{"compound": "Si substituting for Al at the coincidence interface of RuAl(110) with Ti(0001)", "system": "one solute atom per 1.26 nm², matched at 10:18 surface cells, rotated by 5.3°, Ti strained by -2.2% and -4.2%", "method": "r2SCAN", "remark": "not checked against measurements; an idealized interface, with no sites tried inside the Ti; a lower structure may exist; a lower, rearranged form isn't counted; the conductor would break within itself first", "free surface segregation energy, substitutional bulk RuAl reference, solute at the Ti fracture surface, negative for binding [eV]": 3.05}